First-principles data

α-aluminum(III) oxide [R-3c], C substitutional on Al, charge state 0, 1 unpaired spin, C displaced from the lattice site by PBEsol (partly with r2SCAN force constants) + T-matrix (remark: not checked against measurements; leaves out scattering by the defect's spin or reorientation) => lowest resonant phonon-scattering frequency, sharp or broad, from the scattering phase shifts 7.8 THz
bare Si0.5Ge0.5(100), with buckled dimers (p(2×2)), one impact of a neutral 15 eV Ar atom, incident along the normal, aimed at a point 0.1 Å from the highest atom, which is Ge, on a line that passes 0.09 Å from Ge at the top and 1.84 Å from Ge 1.7 Å below the top, slab at 0 K, at the moment of the greatest force on the projectile by PBEsol on r2SCAN geometries (remark: not checked against measurements; one trajectory, not a mean) => potential energy V (zero for the slab at rest with the projectile far away) 8.85 eV
the reaction Mo(NH)I* → MoI* + NH* on Mo/N-terminated β-Mo2N(001) by harmonic transition-state theory on optB88-vdW//rev-vdW-DF2 (remark: the same calculation in rev-vdW-DF2 missed its lab check on barriers; a lower path, on which other bonds change too, may exist) => log10 of the backward rate constant in site⁻¹ s⁻¹ at 300 °C and unit coverages 6.0
wurtzite AlN [P63mc], Ti on Al's site next to interstitial H, net spin 1 μB at charge +1 and 0 μB at charge 0, in a metastable form at charge 0 by r2SCAN (remark: one charge is never the lowest (negative U); a lower electronic state was found; this method missed its lab check) => (1+/0) charge transition level above the VBM 4.28 eV, (1+/0) charge transition level below the CBM 0.62 eV
cubic Y2O3 [Ia-3], Al on Y's site next to N on O's site, charge 0, spin 1/2, on the Y site with 6 O at a mean 2.28 Å, about C1 symmetry, nucleus: N with 1 Al at 1.95 Å and 3 Y at 2.46 to 2.56 Å, part of the defect and with the most spin by DD-PBE0 on HSE06 geometries => a_iso(¹⁴N) 19.1 MHz, ¹⁴N anisotropic hyperfine constant b (A∥ = a + 2b) 37.0 MHz, ¹⁴N nuclear quadrupole coupling constant 5.91 MHz, net unpaired spin inside the atomic Voronoi polyhedron 0.878 electrons
oxygen vacancy near the a-Al2O3/a-SiO2 interface, 0.9 Å into the amorphous SiO2 from interface 1, total charge 0, reaction: Si-Si + a free H atom → Si• + H-Si, or a bridge of H by LC-ωPBE + transition-state theory with a kT/h prefactor (remark: one path at one site in one model; not checked against measurements) => decadic logarithm of the ZPVE-corrected rate constant of the reverse reaction in s⁻¹ at 125 °C 11.0, decadic logarithm of the ZPVE-corrected rate constant of the reverse reaction in s⁻¹ at 400 °C 12.0
the aqueous cleavage of the In-As bond of In(OH)2(H2O)-AsH2 (a cluster model of InAs) by HF, 4 further explicit waters, etchant at 1 mol/L, a path on which the metal first binds the new group by ωB97M-V/SMD//B3LYP-D4 (remark: this method missed its lab check; the metal has fewer neighbors than in many solids, so may react far more easily than its film; the metal may hold too few waters; ωB97M-V's barriers on metals are below measured ones) => overall free-energy barrier ΔG‡ (25 °C, largest climb from the reactants or any earlier minimum, even an off-pathway one) 100.5 kJ/mol, log10 of the Eyring rate constant per bond (s⁻¹) at 25 °C and 1 M etchant -4.8
bare Ir(111), C atom (in C8H20N2Si; bonded to 3 H and C; one of 4 alike) of reacted SiH2(NEt2)2 (split into C8H20N2Si (on Ir) and 2 × H (on Ir)), coverage 0.63 per nm² by r2SCAN on r2SCAN+rVV10 geometries (remark: other products may be lower; a charge-transfer final state, so the main line may lie higher) => QTAIM charge of C in the presence of the core hole, including the hole's charge -1.07 e, number of electrons gained by the adsorbate on core-hole formation from Bader analysis, which overestimates the charge transfer 0.43
hydroxylated wurtzite ZnO(10-10), with 3.0 terminal OH, 3.0 bridging OH and 3.0 H2O per nm², W atom (in F5W; bonded to 5 F, and to O of the surface) of the adsorbed product of the step O-H* + WF6 → O-WF5* + HF, coverage 0.75 per nm² by HSE06 ΔSCF on r2SCAN+rVV10 geometries (remark: not checked against measurements; the product may have lower forms; less sure, as electrons probably drifted into a level that the hole pulls down; less sure for a transition metal in a compound) => shift in W 4f7/2 core ionisation energy relative to tungsten attached to 6 F in WF6 gas -3.73 eV
2H-phase MoTe2 (P63/mmc) with 12.5% substitution of V for Mo (dopant density 1.6×10²¹ cm⁻³), layered bulk crystal, periodic neutral dopants, pristine r2SCAN+rVV10 cell, no SOC by r2SCAN on r2SCAN+rVV10 geometries (remark: not checked against measurements) => energy of the conduction valley at K relative to the band edge in the undoped host 0.139 eV, change in the K-point conduction valley energy measured from the band edge due to doping -0.015 eV, depth of the valence valley at K below the valence band edge in the undoped host 0.071 eV, doped-minus-undoped depth of the valence valley at K below the valence band edge -0.041 eV
antipolar orthorhombic (Pbca) HfO2 with S on 1.56% of the anion sites, unstrained Hf32O63S supercell by LDA (remark: not checked against measurements) => ΔE relative to the polar Pca2_1 phase -20.3 meV per formula unit
silicon carbodiimide nitride (Si2CN4) [Aea2], Fe substitutional on Si by HSE06 (remark: less sure for a partly filled d or f shell; the host's gap may be too narrow; this method missed its lab check) => (0/1-) charge transition level above the VBM 0.88 eV, (0/1-) charge transition level below the CBM 4.90 eV, (1-/2-) charge transition level above the VBM 3.84 eV, (1-/2-) charge transition level below the CBM 1.95 eV
aqueous-phase [Sr(C6H6O7)(H2O)6], dodecahedral, singlet, ligand bound by 2 carboxyl O, protonated at alcohol O and carboxyl O; ligand, in any protonation state: citrate by ωB97M-V/SMD//B3LYP-D4 with 12 explicit outer waters => Σq_IAO(outer H2O) -0.04 e
gas-phase dissociative ionization e⁻ + SbCl2(OSiMe3) → SbCl(OSiMe3) + Cl⁺ + 2 e⁻ by CCSD(T)//ωB97X-D3(BJ) (remark: not checked against measurements) => thermodynamic threshold energy at 0 K 16.44 eV
an extra Al atom in amorphous TiB2, relaxed from the largest voids, mean over sites by r2SCAN (remark: this method missed its lab check; a learned potential made the glass; the glass settled further at some sites; an estimate, as the glass settled further at some sites; other atoms move most in some hops; single hops understate the barrier to diffusion) => E_sol at the saddle point of the easiest hop, referenced to bulk Al 2.36 eV
the gas-phase protolysis Si(OCH3)4 + HCOOH → Si(OCH3)3(OCHO) + CH3OH by transition-state theory with Eckart tunneling on PW6B95-D3(BJ)//ωB97X-D3(BJ) (remark: the same calculation in ωB97M-V missed its lab check on rates) => log10 of the bimolecular rate constant in cm³/(molecule·s) at 100 °C (high-pressure limit) -21.6, log10 of the bimolecular rate constant in cm³/(molecule·s) at 200 °C (high-pressure limit) -20.4, log10 of the bimolecular rate constant in cm³/(molecule·s) at 300 °C (high-pressure limit) -19.5, log10 of the bimolecular rate constant in cm³/(molecule·s) at 400 °C (high-pressure limit) -18.8
amorphous In-Ga-Zn-O (In:Ga:Zn = 2:1:3), In atom (bonded to 5 O; 2.79 Å from the defect) at interstitial H (charge +1; as a hydroxyl; nearest metals Zn at 2.4 Å, Zn at 2.5 Å, In at 2.5 Å, Ga at 2.7 Å and In at 2.7 Å) by r2SCAN (remark: not checked against measurements; a learned potential made the glass; includes a lasting rearrangement of the glass; without the cell's charged background, about 0.2 eV higher per unit of positive charge; with the core hole its sign may differ) => initial-state contribution to the In 1s binding energy shift from the average over In atoms in the defect-free film 0.23 eV, change in the atom's initial-state In 1s binding energy on introducing the defect 0.12 eV
magnesium monoxide (MgO), Hg substitutional on Mg, charge 0, atom: Mg with 6 O at 1.98 to 2.12 Å, 4.3 Å from the defect by HSE06 ΔSCF on r2SCAN geometries (remark: such values missed their lab check, which had only other elements; the frozen core may make Mg's shifts 10 to 20% too large) => Mg 2p core-level shift relative to the perfect crystal -0.25 eV
zircon-type ZrSiO4, Si monovacancy, charge 0, spin 1, about C1 symmetry, nucleus: O with 1 O at 1.20 Å, part of the defect and with the most spin by r2SCAN on HSE06 geometries (remark: a lower, rearranged state exists; the state is in doubt) => CQ(¹⁷O) -8.97 MHz, net unpaired spin inside the atomic Voronoi polyhedron 1.021 electrons
H adatom on N-precovered, Si-terminated TaSi2(10-12) (7.9 N/nm²), lateral cell area: 1.53 nm² by rev-vdW-DF2 (remark: this method missed its lab check on clean surfaces; the surface itself rearranges; the search may have missed a lower arrangement of the layer; may include a further rebuilding of the surface) => H2(g)-referenced formation energy -1.20 eV, change in E_ads with respect to the pristine surface (positive = less strongly bound) -0.84 eV
SnF4(001), reaction Sn* + 4 F* + 4 C2H6(g) → Sn vacancy + Sn(C2H5)4(g) + 4 HF(g) at a top Sn atom (originally bonded to 6 F), 1.65 nm² cell by HSE06-D3(BJ)//r2SCAN+rVV10 (remark: r2SCAN+rVV10 missed its lab check on which materials etch) => net reaction energy per atom removed 6.93 eV
amorphous In-Ga-Zn oxide (In:Ga:Zn = 4:1:1), O atom (bonded to 3 In and 1 Zn; 2.89 Å from the defect) at an O vacancy holding two H (charge 0; as two H on metals; the missing O was bonded to 3 In; nearest metals In at 2.1 Å, In at 2.2 Å, In at 2.2 Å, In at 3.0 Å and In at 3.4 Å) by HSE06 on r2SCAN geometries (remark: such values missed their lab check; a learned potential made the glass) => C_Q(¹⁷O) -2.89 MHz
amorphous In-Ga oxide (In:Ga = 2:1), O atom (bonded to 3 In and 1 Ga; 3.39 Å from the defect) at an O vacancy (charge +2; the missing O was bonded to 4 In; nearest metals In at 2.1 Å, In at 2.2 Å, In at 2.4 Å, In at 2.7 Å and In at 3.2 Å) by LAK on r2SCAN geometries (remark: such values missed their lab check; a learned potential made the glass) => C_Q(¹⁷O) 1.00 MHz
interstitial O near the interface of SiO2 on Si0.75Ge0.25(001) strained to Si, 7.0 Å into the Si0.75Ge0.25 from interface 2, bonded to 2 Si at charge 0, Fermi level at the VBM of Si0.75Ge0.25, against O2 molecules by HISS (remark: one site in one model; not converged with the cell's size; not checked against measurements) => E^f (q = 0) -2.94 eV
bare Pd(111) surface, O atom (bonded to C, and to Pd of the surface) of intact adsorbed acetic acid, adsorbate coverage of 0.95 per nm² by r2SCAN ΔSCF on r2SCAN+rVV10 geometries (remark: not checked against measurements) => O 1s BE shift (after adding the work function of the surface without adsorbates, reference: O attached to C in AcOH vapor) -1.08 eV, O 1s BE shift, initial-state part (adsorbate-free surface WF added, reference: O bonded to C in gas-phase AcOH) 1.92 eV, electronic relaxation part of the work-function-corrected oxygen 1s XPS shift vs. O attached to C in AcOH vapour (Φ of the adsorbate-free surface added) -3.00 eV
an extra Ni atom in amorphous Si2N2O, Fermi level at mid-gap by r2SCAN+rVV10 on r2SCAN geometries (remark: not checked against measurements; a learned potential made the glass) => stable charge state q 0.00 e
orthorhombic Hf0.5Zr0.5O2(100) film on an amorphous SiO2 substrate, added Al atom (bonded to 4 O at 1.74 to 1.84 Å; 1.2 Å into the orthorhombic Hf0.5Zr0.5O2 from the interface) at an O vacancy with 2 Al in place of Hf and Zr beside it (charge -2; 1.0 Å into the orthorhombic Hf0.5Zr0.5O2 from the interface) in a stack by r2SCAN ΔSCF on HSE06 geometries (remark: atoms' shifts narrowly missed their lab check; one small model of the interface; the alloy is an ordered stand-in) => core-level Al 2p binding energy (from the valence band maximum of orthorhombic Hf0.5Zr0.5O2, calibrated to one measured line) 71.65 eV
monoclinic ZrO2 [P21/c], Nb on Zr's site next to Sc on Zr's site, charge +1, spin 1/2, about C1 symmetry, nucleus: O with 2 Zr at 2.05 Å and 1 Sc at 2.14 Å, 2.7 Å from the atom with the most spin by HSE06 (remark: a lower, rearranged state exists) => smallest-magnitude principal value of the ¹⁷O hyperfine tensor 0.55 MHz, oxygen-17 hyperfine interaction tensor eigenvalue with the middle absolute value 0.86 MHz, oxygen-17 hyperfine interaction tensor eigenvalue farthest from zero -22.2 MHz, A_iso^core(¹⁷O) 6.36 MHz
B_Ti in a-Ti42C17N41, averaged over the different sites by r2SCAN (remark: not checked against measurements; a learned potential made the glass; some hops differ from the host atom's; only 1 site gave a value; sites were chosen for an easy hop of the host's atom) => energy gained on bringing a Ti vacancy from far away to a neighbouring site 0.02 eV, vacancy-hop activation energy relative to Ti self-diffusion (migration barrier difference minus binding energy) 1.07 eV
gallium(III) antimonide (GaSb), Ta substitutional on Ga, uncharged, 2 unpaired e⁻ by PBEsol (partly with r2SCAN force constants) + T-matrix (remark: not checked against measurements; leaves out scattering by the defect's spin or reorientation; the host's gap nearly or wholly closes in this functional; sensitive to a small gap between the defect's levels) => lowest resonant phonon-scattering frequency, sharp or broad, from the scattering phase shifts 1.4 THz
a bilayer of WSiGeN4 (N-Si-N-W-N-Ge-N from the bottom) on WSi2N4 in AbBcBbA BcCaCcB stacking, sites lettered from the bottom, anions in capitals, strained to a common lattice by optB86b-vdW (remark: not checked against measurements) => theoretical bandgap energy 1.7 eV
columbium carbide (NbC) [Fm-3m], vacancy-assisted K migration, replacing niobium, with a niobium-site vacancy as its partner by optB86b-vdW on r2SCAN geometries (remark: not checked against measurements; may not be converged with the cell's size; the host rearranges differently round the pair and the lone vacancy) => solute–vacancy binding energy (positive = attractive) 0.51 eV